gas-phase dissociative electron attachment e⁻ + ZrEtCl → ZrCl + C2H5⁻
functional: r2SCAN-D4//ωB97X-D3(BJ)
remark: not checked against measurements; a ground state's spin is unsure
0 K thermochemical limit for the reaction: 3.22 eV

gas-phase dissociative electron attachment e⁻ + SbHMe2 → SbHMe + CH3⁻
functional: r2SCAN-D4//ωB97X-D3(BJ)
remark: not checked against measurements
0 K thermochemical limit for the reaction: 2.37 eV

the gas-phase dissociative ionization e⁻ + TeMe(SH) → Te(SH)⁺ + CH3 + 2 e⁻
functional: B2GP-PLYP-D3(BJ)//ωB97X-D3(BJ)
remark: not checked against measurements; a ground state's spin is unsure
0 K thermochemical limit for the reaction: 10.58 eV

TiCl3(AsH3)⁺ + Cl + 2e⁻ channel in electron ionization of gaseous TiCl4(AsH3)
functional: r2SCAN-D4//ωB97X-D3(BJ)
remark: not checked against measurements
0 K thermochemical limit for the reaction: 10.86 eV

gas-phase ion-pair formation e⁻ + CF3CF=CHF → CF3CCHF⁺ (rearranged) + F⁻ + e⁻, parent molecule: (Z)-1,2,3,3,3-pentafluoropropene
functional: r2SCAN-D4//ωB97X-D3(BJ)
remark: not checked against measurements
0 K thermochemical limit for the reaction: 9.46 eV

gas-phase ion-pair formation e⁻ + IrCp(CO)(NH3) → Ir(CO)(NH3)⁺ + Cp⁻ + e⁻
functional: PBE0-D3(BJ)//ωB97X-D3(BJ)
remark: not checked against measurements
0 K thermochemical limit for the reaction: 8.67 eV

Lu⁺ production in the gas phase through e⁻ + LuI → Lu⁺ + I + 2e⁻
functional: ωB97M-V//ωB97X-D3(BJ)
remark: not checked against measurements; includes a large, rough spin-orbit shift
0 K thermochemical limit for the reaction: 9.20 eV

gas-phase dissociative electron attachment e⁻ + GaMe2(NEt2) → GaMe(NEt2)⁻ + CH3
functional: r2SCAN-D4//ωB97X-D3(BJ)
remark: not checked against measurements
0 K thermochemical limit for the reaction: 1.82 eV

the gas-phase dissociative ionization e⁻ + SiMe2(NC4H8) → SiMe2 + NC4H8⁺ (rearranged) + 2 e⁻, ligand: pyrrolidino
functional: ωB97M-V//ωB97X-D3(BJ)
remark: not checked against measurements
0 K thermochemical limit for the reaction: 7.94 eV

gas-phase ion-pair formation e⁻ + Ta(NEt2)2 → Ta(NEt2)⁻ + NEt2⁺ (rearranged) + e⁻
functional: ωB97M-V//ωB97X-D3(BJ)
remark: not checked against measurements
0 K thermochemical limit for the reaction: 8.84 eV

gas-phase dissociative electron attachment e⁻ + Mg(OH)(OtBu) → Mg(OH)⁻ + OtBu
functional: B2GP-PLYP-D3(BJ)//ωB97X-D3(BJ)
remark: not checked against measurements
0 K thermochemical limit for the reaction: 3.12 eV

dissociative attachment process e + TiClBr3 → Br⁻ + TiClBr2 in the gas phase
functional: CCSD(T)//ωB97X-D3(BJ)
remark: not checked against measurements; some of this molecule's thresholds have a large triples correction
0 K thermochemical limit for the reaction: 0.07 eV

the gas-phase dissociative ionization e⁻ + Mo(cod)(CO)3 → Mo(CO)3⁺ + cod + 2 e⁻, cod: 1,5-cyclooctadiene
functional: r2SCAN-D4//ωB97X-D3(BJ)
remark: not checked against measurements
0 K thermochemical limit for the reaction: 10.60 eV

the gas-phase dissociative electron attachment e⁻ + GeHFCl2 → GeHFCl⁻ + Cl
functional: PBE0-D3(BJ)//ωB97X-D3(BJ)
remark: not checked against measurements
0 K thermochemical limit for the reaction: 1.23 eV

gas-phase dissociative ionization e⁻ + AsCl2(NHMe) → AsCl2 + NHMe⁺ (rearranged) + 2 e⁻
functional: CCSD(T)//ωB97X-D3(BJ)
remark: not checked against measurements
0 K thermochemical limit for the reaction: 8.79 eV

the gas-phase dissociative electron attachment e⁻ + TiF2Cl → TiFCl⁻ + F
functional: B2GP-PLYP-D3(BJ)//ωB97X-D3(BJ)
remark: not checked against measurements; a ground state's spin is unsure; spin-contaminated
0 K thermochemical limit for the reaction: 5.14 eV